Calculated properties

At the GGA-PBEsol level, 2H delafossite AgCoO2 shows a density ρ of 7.717 g/cc, an average nearest-neighbor distance of 1.948 Å, a unit cell dimension a of 2.843 Å, a unit-cell parameter c of 12.22 Å and a mean bond length between the Co site and its 6 nearest neighbours of 1.895 Å.
According to GGA-PBE, wurtzite AlSb in P63mc (+1% biaxial strain in the (11-20) plane, other dimensions held) has a computed smallest direct gap of 0.892 eV. In the lab, unstrained AlSb (zincblende, F-43m) shows a smallest direct gap of 2.22 eV (298 K, electroreflectance).